Calculated properties

CaNd2Pd2 (space group P4/mbm, no. 127); DFT (r2SCAN); E_f: -0.66 eV/atom
C40 TaSi2 (space group P6_222, no. 180); DFT (r2SCAN); net magnetic moment μ: 0.00 μB per atom
HgVO3 (space group P-1, no. 2), (01-1) slab; r2SCAN+rVV10; ionization potential (semilocal DFT): 7.78 eV; electron affinity at the semilocal level: 5.72 eV
Zn3(BO3)2 (space group Pnnm, no. 58); DFT (r2SCAN); E_f: -2.04 eV/atom
monoclinic ScOF (space group P2_1/c, no. 14), (11-1) slab; DFT (r2SCAN); E_surf: 0.91 J m-2
Ba2GaSbO6 (space group Fm-3m, no. 225); DFT (r2SCAN); cell volume per atom: 13.1 Å³/atom
LaRhPb (space group P-62m, no. 189), (10-10) slab; DFT (PBE); vacuum work function: 2.98 eV
⅔ CN + ⅓ P on the C face of 3C-SiC(111); VASP (PBE); ΔE_graft: 0.398 eV per site; ionisation potential: 10.0 eV; surface electron affinity: 8.67 eV